DFT results

When rhombohedral Ce₃Th₂O₁₀ (R3̄m) is calculated with DFT (r2SCAN), the bulk elastic modulus is 193 GPa.